compound, system, method, remark, result
gaseous GeH3(OH)⁻, "doublet, anion of: hydroxygermane", ωB97X-D3(BJ), the ion is at best metastable, max. Hirshfeld spin on one terminal H atom at the central Ge 0.16; Hirshfeld ρs(OH ligand) 0.23
gaseous GeH2(OMe), name: dihydrido(methoxo)germanium, ωB97X-D3(BJ), -, max. Hirshfeld spin on one terminal H atom at the central Ge 0.08; Hirshfeld spin density on the methoxy group 0.13